Simulation summary

compound & space group & system & functional & hole effective mass (harmonic mean over directions) [m0] \\
\hline
C18H4I4N4S4 & P-1 & at 2 GPa & LDA & 2.063 \\